Calculations on K2CuSb (space group Cmcm, orthorhombic) (-2% (001) biaxial strain) with PBE yield a calculated smallest direct gap of 1.248 eV.